Simulation summary

With r²SCAN+rVV10, we obtain for ordered In0.5Ga0.5S (space group No. 186) (remark: doubtful: it includes the strain energy of another functional's geometry) a formation energy per atom of -0.7 eV atom⁻¹.
Calculations on SrHF (space group No. 216) (+1.5% biaxial strain in the (001) plane) with GW (G0W0 from PBE) yield a computed Eg^dir of 7.589 eV.